With DFT-r2SCAN, we obtain for NaOsO<sub>4</sub> (I4<sub>1</sub>/a, #88) a V/N of 13.6 Å³ per atom.
With DFT-r2SCAN, we obtain for AgIn<sub>5</sub> (P4/mmm, #123) a DOS at the Fermi level of 0.46 per eV per atom.
With r²SCAN+rVV10, we obtain for La<sub>4</sub>CoBiSb (Cmcm, #63) a Fermi-level density of states g(E<sub>F</sub>) in the presence of SOC of 0.73 per eV per atom.
Calculations on K<sub>2</sub>TlScBr<sub>6</sub> (R3, #146) with r²SCAN+rVV10 yield a ΔE<sub>hull</sub> of 46 meV atom⁻¹, an E<sub>coh</sub> per atom of 3.48 eV/atom, a density ρ of 3.80 g/cm3 and a formation energy E<sub>f</sub> calculated with spin–orbit coupling (SOC) of -1.727 eV/atom.
Calculations on Rb<sub>4</sub>RhSbBr<sub>12</sub> (P4/mmm, #123) with r²SCAN+rVV10 yield a ΔH<sub>f</sub> of -1.23 eV/atom.
With DFT-r2SCAN, we obtain for Sr<sub>2</sub>Ag<sub>3</sub>Sn<sub>2</sub> (C2/m, #12) a Bader partial charge averaged over Sr sites of 1.36 e, a Bader partial charge averaged over Ag sites of -0.50 e and a Bader partial charge averaged over Sn sites of -0.62 e.
Calculations on NaBaTbCl6 (P-31c, #163) with r²SCAN+rVV10 shifted to the HSE06 gap (remark: 4f levels left out) yield a photon energy hν at the 1 per micron onset of direct absorption of 6.81 eV, a calculated blueshift of the absorption onset from the bandgap of 0.09 eV, a photon energy hν at the 10 per micron onset of direct absorption of 6.93 eV, a direct absorption coefficient at 589 nm of 0.00 per μm and a η<sub>max</sub> of an ideal 0.5 μm thick solar cell (direct transitions only) of 0.0 %.
With r²SCAN+U, we obtain for SrVSi<sub>2</sub>O<sub>6</sub> (C2/c, #15) an effective electron mass at 19° to the [10−1] direction of 0.42 m_0, an electron effective mass m<sub>e</sub>* along the b direction of 0.46 m_0 and an effective electron mass at 16° to the [101] direction of 0.47 m_0.